Simulation summary

With transition-state theory on r²SCAN+rVV10, we obtain for the reaction [C2H6N]* + RuCpEt(CO)2 → [C2H6N]Ru(C5H5)Et(CO)* + CO (RuCpEt(CO)2 = dicarbonyl(cyclopentadienyl)(ethyl)ruthenium) at a full inhibitor layer of bis(dimethylamino)dimethylsilane (bound by SiMe2(NMe2)2 → SiC4H12N* + C2H6N*; 1.1 per nm²) on TiN(100) (clean surface) (surface cell area 1.78 nm², p = 10 Pa) (remark: not checked against measurements; an unconfirmed saddle; its electronic state is in doubt; with estimated vibrations) a log10 of the prefactor of the reaction from the adsorbed state in s⁻¹ (250 °C) of 13.1 and a log10 of the rate constant of the reaction from the adsorbed state in s⁻¹ (250 °C) of -11.5. With transition-state theory on r²SCAN+rVV10, we obtain for the reaction [C5H7O2]* + Mo(C6H6)2 → [C5H7O2]Mo(C6H6)* + C6H6 at a full inhibitor layer of acetylacetone (enol) (bound by Hacac → C5H7O2* + ½ H2; 2.7 per nm²) on clean W(110) surface (surface cell area 1.48 nm², p = 10 Pa) (remark: not checked against measurements; from a constrained structure, not a true saddle; with estimated vibrations) a log10 of the prefactor of the reaction from the adsorbed state in s⁻¹ (250 °C) of 11.9 and a log10 of the rate constant of the reaction from the adsorbed state in s⁻¹ (250 °C) of -6.8. Calculations on the reaction HfCp(NMe2)3 → C11H22HfN3* + H* (by C-H scission; HfCp(NMe2)3 = (cyclopentadienyl)tris(dimethylamido)hafnium) at a full inhibitor layer of butyltrihydroxysilane (bound by Si(nBu)(OH)3 → SiC4H11O3* + ½ H2; 5.1 per nm²), less one molecule per cell, on bare Ru(0001) (1.57 nm² cell, gas at 10 Pa) with transition-state theory on r²SCAN+rVV10 (remark: not checked against measurements; a higher saddle may lie on the way; an unconfirmed saddle; the reference layer relaxed to a lower form; with estimated vibrations) yield a log10 of the prefactor of the reaction from the adsorbed state in s⁻¹ (250 °C) of 8.4 and a log10 of the rate constant of the reaction from the adsorbed state in s⁻¹ (250 °C) of -14.4.